Simulation summary

A surface O atom (bonded to 3 Zn, and to Zn of the adsorbate; level with the adsorbate-free surface's top heavy atom) beside the adsorbed product of the step O-H* + ZnMe2 → O-ZnMe* + CH4 on hydroxylated wurtzite ZnO(0001), with 5.6 bridging OH per nm² (coverage 0.92 per nm²) was studied in r2SCAN+rVV10 (remark: the slab has an unscreened polarization field; the product may have lower forms), where its smallest bond length d(O–Zn) equals 2.04 angstrom, its maximum bond distance r_max(O–Zn) equals 2.19 angstrom and its d(O–Zn_ads) equals 1.85 angstrom. Within r2SCAN+rVV10, a surface O atom (bonded to 2 Zn, and to Zr of the adsorbate; accepting an H bond from O; 1.7 Å below the adsorbate-free surface's top heavy atom) beside the adsorbed product of the step O-H* + O-Zr(NMe2)3* → (O)2Zr(NMe2)2* + HNMe2 (earlier: Zr(NMe2)4 binds at O-H and loses NMe2 as HNMe2) on InGaZnO₄ (amorphous, 6.9 surface OH per nm²) (coverage 0.86 per nm²) (remark: one small patch, and a learned potential made the glass; the surface is metastable, as it has a lower form; the product may have lower forms) is found to have a smallest bond length d(O–Zn) of 1.97 angstrom, a maximum bond distance r_max(O–Zn) of 1.99 angstrom, a d(O–Zr_ads) of 2.05 angstrom and a d(H···A) of the H-bond accepted from O of 2.05 angstrom.